First-principles data

α-cristobalite SiO2(101) with 4.9 Q³ silanols/nm², C atom (in C12H31AlN3; bonded to 3 H and C; 1.6 Å above the adsorbate-free surface's top heavy atom; one of 3 alike) of reacted Al(NEt2)3 (turned into C12H31AlN3 (with H from the slab, on O)), at a coverage of 0.61/nm²
functional: r²SCAN ΔSCF on r²SCAN+rVV10 geometries
remark: not checked against measurements; other products may be lower
core-level C 1s binding-energy shift (relative to C bonded to 3 H and C in gaseous Al(NEt2)3): -0.06 eV
initial-state part of the C 1s shift (relative to C bonded to 3 H and C in gaseous Al(NEt2)3): 0.56 eV
final-state (screening) part of the C 1s shift (relative to C bonded to 3 H and C in gaseous Al(NEt2)3): -0.62 eV